Q: What does ωB97M-V//r²SCAN+rVV10 give for TaF₅ adsorbed on α-cristobalite SiO₂(101) with 4.9 × 10¹⁴ single silanols per cm² (coverage 0.61 per nm², intact) (remark: the same calculation in r2SCAN+rVV10 missed its lab check; counts from the monomer, though the vapour can be largely dimers)?
A: The adsorption energy (negative if bound) is -1.35 eV.